Computed values

At the rev-vdW-DF2 level, the reaction AlH3(N(CH3)3)* → AlH3* + N(CH3)3* on Rh(111) precovered with 11.9 Al per nm² (1.01 nm² cell) (remark: this method missed its lab check on clean surfaces' barriers; the barrier may be too high, as the path starts above the reactants' lowest state; the saddle has no imaginary mode on a rigid slab; the surface itself rearranges; the layer rearranges into a higher form than its reference, and a lower one may exist; the search may have missed a lower arrangement of the layer; the clean surface was searched harder than the layer; the saddle is mainly another motion than the bond's breaking; further bonds break past the saddle) shows a TS energy shift, covered minus clean surface, gas-referenced of 1.33 eV. According to HSE06 ΔSCF, an N atom (bonded to 3 Ga at 1.91 to 1.97 Å and 1 Al at 1.93 Å; 2.3 Å from the defect's centre; 1.6 Å into the Al0.25Ga0.75N from the interface at the N face (000-1) of GaN) at interstitial H (charge -1; 0.3 Å into the Al0.25Ga0.75N from the interface at the N face (000-1) of GaN) in a stack of coherently strained Al0.25Ga0.75N on GaN(0001) (remark: atoms' shifts narrowly missed their lab check; one small model of the interface; the alloy is an ordered stand-in; includes this model's interface dipole) has a shift in the nitrogen 1s core-electron binding energy from its mean inside the pristine GaN of -0.89 eV. According to r2SCAN, an O atom (bonded to 2 In, 1 Ga and 1 Zn; 3.14 Å from the defect) at interstitial H (charge +1; as a hydroxyl; nearest metals Ga at 2.3 Å, Ga at 2.5 Å, Ga at 2.5 Å, Ga at 2.9 Å and Zn at 3.0 Å) in amorphous In-Ga-Zn-O (In:Ga:Zn = 2:3:1) (remark: not checked against measurements; a learned potential made the glass; includes a lasting rearrangement of the glass; without the cell's charged background, about 0.2 eV higher per unit of positive charge; with the core hole its sign may differ) has an O 1s BE shift (initial state only) vs. mean O BE of the defect-free film of 0.48 eV and an initial-state contribution to the O 1s binding energy shift, referenced to the same atom with no defect present of 0.35 eV. At the HSE06 ΔSCF on r2SCAN+rVV10 geometries level, a W atom (bonded to 6 F) of intact adsorbed WF6 on HfO2(-111) (monoclinic, fluorinated, F coverage 18.3 nm⁻²) (0.76 nm⁻² coverage) (remark: its lab check passed, but had no case like this; the surface is metastable, as it has a lower form; its calibration, in a metal, may not carry over; a bond of the surface opens; less sure, as electrons probably drifted into a level that the hole pulls down; functionals disagree widely; less sure for a transition metal in a compound) shows a W 4f7/2 core-level binding energy (CLBE, from the surface's pre-adsorption vacuum level, aligned to one measured peak) of 46.37 eV. According to HSE06 on r2SCAN geometries, an O atom (bonded to 1 In and 2 Ga; 3.89 Å from the defect) at an O vacancy holding one H (charge -1; as H on metal; the missing O was bonded to 1 In, 2 Ga and 1 Zn; nearest metals Ga at 1.5 Å, Zn at 1.7 Å, In at 2.4 Å, Ga at 2.5 Å and Ga at 2.9 Å) in a-InGaZnO4 (remark: such values missed their lab check; a learned potential made the glass; it may ionize in a larger cell; metals trap two of the electrons, and in HSE06 such forms are almost never as stable as charge +1) has an electric quadrupole coupling constant C_Q of the O-17 nucleus of 5.90 MHz. At the transition-state theory on ωB97M-V//r2SCAN+rVV10 level, the reaction O-Co(iPr-amd)* + H2S → O-Co(SH)* + HiPr-amd (co-reactant's ligand exchange; following O-H* + Co(iPr-amd)2 → O-Co(iPr-amd)* + HiPr-amd; the grafted Co is bonded to one O and one OH of the surface; iPr-amd = N,N'-diisopropylacetamidinato) on α-cristobalite SiO2(101) surface with a single-silanol density of 4.9 nm⁻² (lateral cell area of 1.63 nm²) (remark: r2SCAN+rVV10 missed its lab check on barriers; the products lie above the transition state; the reference surface isn't in its lowest form; the reference surface relaxed to a lower form) shows a lg(k/s⁻¹), adsorbed state → TS, at 300 °C of 10.4 and a lg(k/s⁻¹), adsorbed state → TS, at 400 °C of 10.6. According to r2SCAN, an O atom (bonded to 3 In; 3.07 Å from the defect) at an O vacancy (charge +2; the missing O was bonded to 3 In; nearest metals In at 2.3 Å, In at 2.4 Å, In at 3.3 Å, In at 3.4 Å and In at 4.0 Å) in a-In2O3 (remark: not checked against measurements; a learned potential made the glass; includes a lasting rearrangement of the glass; without the cell's charged background, about 0.2 eV higher per unit of positive charge; with the core hole its sign may differ) has an O 1s BE shift (initial state only) vs. mean O BE of the defect-free film of 0.09 eV and an initial-state contribution to the O 1s binding energy shift, referenced to the same atom with no defect present of 0.18 eV. According to PBEsol on HSE06 geometries, a selenium–vacancy defect pair (Se_{As}–Va_{Ga}) in gallium monoarsenide (charge 0, spin 1, about Cs symmetry, nucleus: As with 4 Ga at 2.45 to 2.47 Å, 4.08 Å from the atom with the most spin, mean of 2 alike) (remark: the ground state is unsure) has an eQV_zz/h at the ⁷⁵As nucleus of 9.37 MHz and a net unpaired spin inside the atomic Voronoi polyhedron of 0.045 electrons.